First-principles data

We ran r²SCAN+U on K3Fe2O4 (No. 43) (calculated at 300 K) and found that its lattice thermal conductivity (kL) is 1.6 W m-1 K-1, its lattice thermal conductivity without isotope scattering is 1.6 W m-1 K-1, its lattice thermal conductivity of a polycrystal with 100 nm grains is 1.4 W m-1 K-1, its lattice thermal diffusivity (D_lat) is 0.73 mm²/s, its heat capacity at constant volume (Cv) is 2.23 MJ/(m³ K) and its heat-capacity-weighted anharmonic phonon linewidth as a percentage of frequency is 4.0.
When SrSO4 (strontium sulfate) (No. 181) is calculated with DFT-r2SCAN, the Sr c-axis RMS displacement at 298 K is 0.085 Å, the rms vibrational amplitude of strontium in a direction perpendicular to c at 298 K is 0.102 Å, the S c-axis RMS displacement at 298 K is 0.080 Å, the rms vibrational amplitude of sulfur in a direction perpendicular to c at 298 K is 0.104 Å, the O c-axis RMS displacement at 298 K is 0.107 Å and the rms vibrational amplitude of oxygen in a direction perpendicular to c at 298 K is 0.133 Å.
We ran r²SCAN+U on BaMn(PO4)2 (No. 12) (remark: without LO-TO splitting) and found that its highest-frequency Γ mode without LO–TO splitting is 1169 cm^-1.
We ran DFT-r2SCAN on Hf(CN2)2 (Pbcn) and found that its average Hf vibrational frequency ωav is 146 cm^-1, its average C vibrational frequency ωav is 867 cm^-1 and its average N vibrational frequency ωav is 591 cm^-1.